Simulation summary

HSE06 on r2SCAN geometries gives the γ-line for a rigid shift of 1/3[-1100] on the (0001) plane of silicon carbide (P6_3mc) (4H polytype, glide set, 3% compressive strain normal to the plane, work against the constant normal stress included) (remark: not checked against measurements) an unstable SFE with out-of-plane relaxation only of 3411 mJ/m² and a generalised stacking fault energy at complete slip, with relaxation restricted to the normal direction of 20.7 mJ/m². r2SCAN-D4//PBE0-D3(BJ) predicts that the gas-phase reaction Te(NEt2)2 → Te(NHEt)(NEt2) + C2H4 (remark: not checked against measurements) has a single-step enthalpy barrier at 298 K of 233.3 kJ/mol. DFT-PBEsol predicts that one adsorbed Ir atom at a B-type step (triangular microfacet) of Ir(111) with an alternating Ir–Ni step edge (remark: the adatom is metastable, as it's lower once it enters or rearranges the surface; the added element's arrangement is assumed) has an energy at the lower step edge relative to the terrace of -1.045 eV. transition-state theory on r2SCAN+rVV10 predicts that the reaction Mo(CO)6 → Mo(CO)5* + CO at a full inhibitor layer of trimethoxy(phenyl)silane (bound by SiPh(OMe)3 + H* → SiC8H11O2* + CH4O; 2.1 per nm²) on a-SiO2 with an OH site density of 4.1 sites/nm² (1.45 nm² periodic slab, gas held at 10 Pa) (remark: not checked against measurements; from a constrained structure, not a true saddle; one patch of a glass that a learned potential made; the slab has a lower form; with estimated vibrations) has a log₁₀ of the net reaction rate per surface site (s⁻¹) at 150 °C, side reactions ignored of -15.0, a log₁₀ of the net reaction rate per surface site (s⁻¹) at 250 °C, side reactions ignored of -12.2 and a log₁₀ of the net reaction rate per surface site (s⁻¹) at 350 °C, side reactions ignored of -10.3. optB88-vdW//rev-vdW-DF2 gives Cp adsorbed on Al/Ni-terminated NiAl(110) precovered with 3.7 I per nm² (simulation cell of 1.64 nm² in the surface plane) (remark: the same calculation in rev-vdW-DF2 missed its lab check on clean surfaces; the clean surface's cell may differ in width) a ΔE_ads relative to the clean surface (positive = weaker adsorption) of -0.17 eV. DD-RSH-CAM predicts that the copper interstitial (Cu_i) in m-hafnia (remark: a lower state may be missing; this method missed its lab check) has a highest stable charge state of 3 e and a minimum stable charge state of -1 e. r2SCAN+rVV10 predicts that one HF molecule in a-SiBCN containing 8 at.% H (Si28B24N54C8H10 cell) (site of lowest insertion energy in one supercell, nearest atom of the unperturbed glass 2.51 Å from its center, tightest contact H–N 1.53 Å) (remark: not checked against measurements; the glass is a bond-switching model; for the intact gas, which may also react with the glass) has an insertion energy (from the gas phase, negative when bound) of -0.91 eV and a change in zero-point energy on dissolution of 0.05 eV. BEEF-vdW on rev-vdW-DF2 geometries predicts that an ordered monolayer of the phosphonic acid C18H39O3P (R-PO(OH)2 → RPO3* + H2, R = octadecyl) on adsorbate-free Cu(100) surface (5.26 molecules/nm², 2 per cell) (remark: this kind of calculation missed its lab check; such changes were mostly too negative) has a coating-induced work function change of 0.55 eV. r2SCAN+rVV10 gives the reaction O-H* + HfCl4 → O-HfCl3* + HCl (first ligand exchange) on hydroxylated monoclinic ZrO2(-111), with 2.3 terminal OH, 2.3 bridging OH and 2.3 H2O per nm² (1.33 nm² cell) (remark: charges from the smooth valence density) a QTAIM charge on the reacting H atom at the transition state of 0.44 e, a QTAIM charge on the reacting Hf atom at the transition state of 2.51 e and a QTAIM charge on the reacting Cl atom at the transition state of -0.46 e. LAK on r2SCAN geometries gives an In atom (neighbours O at 2.10, 2.14, 2.15 and 2.29 Å; H at 1.85 Å; nearest metal Ga at 3.08 Å; 1.85 Å from the defect) at an O vacancy holding one H (charge +1; as H on metal; the missing O was bonded to 2 In and 2 Ga; nearest metals Ga at 1.8 Å, Ga at 2.2 Å, In at 2.3 Å, In at 2.7 Å and Ga at 3.5 Å) in amorphous indium gallium oxide with an atomic In:Ga ratio of 1:2 (remark: such values missed their lab check, which had only other elements; a learned potential made the glass; includes a lasting rearrangement of the glass) a ¹¹⁵In nuclear quadrupole coupling constant (C_Q) of 116 MHz and a quadrupole asymmetry parameter η of 0.36. RPBE ΔSCF on r2SCAN+rVV10 geometries predicts that an O atom (bonded to H and C) of intact adsorbed EtCOOH on bare Ru(0001) (coverage 0.99 per nm²) (remark: not checked against measurements) has a core-level O 1s binding-energy shift (relative to O bonded to H and C in gaseous EtCOOH, after adding the adsorbate-free surface's work function) of -1.90 eV. r2SCAN + T-matrix gives a substitutional tellurium dopant (Te_Si) in diamond cubic silicon (+1 charge state with 1 unpaired e⁻) (remark: not checked against measurements; leaves out scattering by the defect's spin or reorientation; sensitive to a small gap between the defect's levels) a resonance frequency for phonon scattering of 2.4 THz. optB88-vdW//rev-vdW-DF2 gives Ti(CH3)Br3* + H* → TiBr3* + CH4* over the Al-terminated γ-TiAl (110) surface (remark: this method puts whole depositions too far uphill) a ΔE of reaction with adsorbates at infinite separation of 0.19 eV. HSE06 on r2SCAN geometries predicts that an O atom (neighbours Zn at 1.98 Å (which has 4 O), In at 2.10 Å (4 O), Zn at 2.11 Å (4 O), In at 2.17 Å (5 O); 2.49 Å from the defect) at an O vacancy (charge +2; the missing O was bonded to 1 In, 1 Ga and 1 Zn; nearest metals Ga at 2.1 Å, In at 2.5 Å, Zn at 2.5 Å, In at 3.3 Å and Ga at 3.4 Å) in low-density a-InGaZnO4 model with ρ = 4.75 g·cm⁻³ (remark: such values missed their lab check; a learned potential made the glass) has a ¹⁷O NMR quadrupolar coupling parameter C_Q of -2.74 MHz and a quadrupole asymmetry parameter η of 0.89. hybrid DFT (HSE06) gives a vacancy of Hf in free-standing monolayer 1T-HfSe2 a lowest-energy charge state for a mid-gap Fermi level of 0.00 e, a most positive stable charge state of 0.00 e and a lowest stable charge state of -2 e. r2SCAN+rVV10 predicts that the reaction PH* → P* + H* (decomposition of an adsorbed fragment; the group's H moves to a surface Ge atom that is bonded to its site) bridging neighbouring atoms of two dimers in one row (Ge and Ge) on otherwise clean 1 ML Ge/Si(001)-(2×1) (2.36 nm² slab cell) (remark: other bonds change too; the path was followed in a higher electronic state; the surface rearranged as it relaxed) has a ZPE correction to the reaction energy of 0.01 eV. ωB97M-V//r2SCAN+rVV10 predicts that the reaction Ru(tmm)(CO)3 → Ru(tmm)(CO)2* + CO (Ru(tmm)(CO)3 = tricarbonyl(trimethylenemethane)ruthenium) on amorphous Si3N4 with 4.3 F and 4.3 NH per nm² (1.16 nm² cell) (remark: not checked against measurements; its edge-sharing tetrahedra may be unusually reactive; one patch of a glass that a learned potential made; the slab has a lower form) has a ΔEr for forming the adsorbed products from the non-interacting reactants of 0.27 eV, a ΔEr for non-interacting reactants going to non-interacting products of 0.45 eV and an energy of desorption of the volatile product of 0.18 eV. r2SCAN+rVV10 predicts that N on Te's site beside a vacancy of Te in the same plane in free-standing monolayer 2H-MoTe2 (remark: not checked against measurements) has an association energy (neutral pair from neutral constituents, energy cost of separating the pair) of 0.13 eV. PBEsol on r2SCAN+rVV10 geometries predicts that perovskite SrTiO3:Sc,F (1 Sc_Ti + 1 F_O per 8 f.u.) (lowest-energy config. found, stress = 0, SG Cm, pseudocubic a ≤ b ≤ c) (remark: this method missed its lab check) has an a-axis high-frequency permittivity ε∞ of 5.85, a clamped-ion permittivity along the b axis of 5.85 and a high-frequency dielectric constant along c of 5.50. RPBE predicts that Pt2Mo-type VNi2 (Immm) (remark: not checked against measurements) has a squared Drude plasma frequency (ħω_p)² along a of 41.2 eV², a square of the intraband plasma energy along the b axis of 26.0 eV² and a c-axis Drude plasma energy squared of 9.62 eV². DFT (r2SCAN) predicts that Pd migration by the vacancy mechanism in Mo (Im-3m) (path: the lowest for long-range travel, on Mo's site, paired with a vacancy of Mo) has a migration energy barrier of 1.44 eV. r2SCAN-D4//ωB97X-D3(BJ) gives the gas-phase dissociative ionization e⁻ + HNEt2 → CH3CH2NHCH2CH2 + H⁺ + 2 e⁻ (parent molecule: diethylamine) a reaction threshold energy from thermochemistry at 0 K of 17.68 eV. DFT (r2SCAN) predicts that Cu on Zr's site in ZrC (Fm-3m) (rich limits set by the pure elements or spontaneous vacancies, ignoring other compounds) (remark: not checked against measurements) has an E_sol(Cu), Zr-rich, μ_Cu = E_bulk(Cu) of 6.29 eV and an E_sol(Cu), C-rich, μ_Cu = E_bulk(Cu) of 5.15 eV. transition-state theory with Eckart tunneling on PW6B95-D3(BJ)//ωB97X-D3(BJ) predicts that the gas-phase oxidative addition Ir(CH2CHCH2)(CO)3 + H2O → IrH(CH2CHCH2)(OH)(CO)3 (remark: the same calculation in ωB97M-V missed its lab check on rates; may be far slower at low pressure) has a log10 k_HPL at 100 °C (k in cm³/molecule/s) of -39.8, a log10 k_HPL at 200 °C (k in cm³/molecule/s) of -34.3, a log10 k_HPL at 300 °C (k in cm³/molecule/s) of -30.6 and a log10 k_HPL at 400 °C (k in cm³/molecule/s) of -27.9.